Simulation summary

PBEsol on HSE06 geometries gives an O vacancy (charge 0; 2.9 Å into the amorphous SiO2 from the interface; nearest its centre are Si at 1.2 Å, Si at 1.3 Å and O at 2.3 Å) in a stack of a-Al2O3 on a-SiO2 (remark: atoms' shifts narrowly missed their lab check; one small model of the interface) an initial-state Si 2p binding-energy shift caused by the defect (one atom 1.2 Å from the defect's centre) of 0.15 eV, an initial-state Si 2p binding-energy shift caused by the defect (one atom 1.3 Å from the defect's centre) of 0.25 eV, an initial-state O 1s binding-energy shift caused by the defect (one atom 2.3 Å from the defect's centre, the 3rd highest in value of 3 sorts there) of 0.05 eV, an initial-state O 1s binding-energy shift caused by the defect (one atom 2.3 Å from the defect's centre, the 2nd highest in value of 3 sorts there) of 0.25 eV, an initial-state O 1s binding-energy shift caused by the defect (one atom 2.3 Å from the defect's centre, the highest in value of 3 sorts there) of 0.38 eV and an initial-state O 1s binding-energy shift caused by the defect (one atom 2.4 Å from the defect's centre) of 0.31 eV. hybrid DFT (HSE06) predicts that near-interfacial O_i defect in an a-HfO2/a-InGa3Zn2O8 stack (at a depth of 3.4 Å in amorphous HfO2 from interface 2, bonded to 2 Hf + 1 O for q = +2 and to 3 Hf for q = -2) (remark: one site in one model; a metastable level; includes a wider rearrangement of the stack; not converged with the cell's size; this method missed its lab check; includes rebonding) has a vertical level above valence band of amorphous InGa3Zn2O8 (charge +1 to 0) of 3.31 eV, a relaxation energy after the vertical transition (charge +1 to 0) of 1.77 eV and a mass-weighted displacement ΔQ between the charge states (+1/0) of 22.7 amu^½ Å.